## tetragonal Mn5GaAl4 [P4/mmm, tetragonal]
r²SCAN results
formation energy: -0.26 eV per atom

## trigonal Ni4In3Sn3 [P3m1, trigonal]
GGA-PBEsol results
formation energy: -0.18 eV per atom

## orthorhombic Ti2PdCuGa4 [Amm2, orthorhombic]
WC results
remark: doubtful: it includes the strain energy of another functional's geometry
formation energy: -0.40 eV per atom

## hexagonal YPdP [P-6m2, hexagonal]
RPA@r2SCAN results
formation energy: -1.34 eV per atom